Simulation summary

Q: What does r2SCAN+D4 give for YSI (Pmmn)?
A: The formation energy per atom is -2.10 eV atom⁻¹.

Task: estimate the r2SCAN meta-GGA result for Y₅Ge₃ (P6₃/mcm, No. 193).
Answer: rms Fermi velocity 2.24 10⁵ m/s

Task: estimate the r2SCAN meta-GGA result for Na₆SnAs (P321, No. 150).
Answer: formation energy per atom -0.35 eV atom⁻¹

Q: What does DFT (PBEsol) give for Ni₃CdInS₂ (R3̄m, No. 166)?
A: The formation energy per atom is -0.44 eV atom⁻¹.